DFT results

formula, symmetry, case, theory, remark, result
AuScTe2, R-3m, -, SCAN, -, average volume per atom 32.3 A^3/atom
BiAg2NaBrCl5, P1, -, DFT-PBEsol, -, electron effective mass 1.14 m₀
InHgSc2, Fm-3m, -, AM05, -, E_f -0.49 eV per atom
HgRhZr2, P4/mmm, -, DFT-HSE06, doubtful: it relaxed to a cell whose proportions differ from the given one's by over 8%, mean density of states in a window of roughly ±0.2 eV centred on EF 0.711 states/eV per atom; ⟨vF⟩ 3.990 10⁵ m/s; elastic stiffness constant C11 151.4 GPa; elastic stiffness constant C12 126.6 GPa; elastic stiffness constant C13 127.4 GPa; elastic stiffness constant C33 168.2 GPa
Hg2ZnRb3Cs3Te3, Imm2, -, AK13, -, ε∞ (isotropic average) 4.340; static refractive index n(0) averaged over directions 2.083
SnBr2, C2/m, under 4 GPa, r2SCAN+rVV10, -, lowest zone-centre optic mode frequency (negative when imaginary) 32.57 cm⁻¹
Ga2Pd2LuBa, P-3m1, -, DFT-r2SCAN, -, density 8.023 g/cc; average nearest-neighbor distance ⟨dNN⟩ 2.822 Å; cell parameter a 4.505 Å; cell parameter along the c axis 7.827 Å; average distance from the Lu site to its 12 nearest neighbors 2.976 Å
SnGaTi2, I-4m2, -, optPBE-vdW, -, computed VBM–CBM gap 0.00 eV
Hg4ZnMgS5Se, Cm, -, PET-OMAD-S (machine-learned potential), -, average volume per atom 24.2 A^3/atom
Ba2YPdO6, Fm-3m, -, r2SCAN+rVV10, -, mean density of states in a window of roughly ±0.2 eV centred on EF 0.838 states/eV per atom
Ge3SiC4, Pm, -, DFT (LDA), -, E_f 0.78 eV per atom
V2CaO6, C2/m, -, DFT-HSE06, -, computed VBM–CBM gap 4.44 eV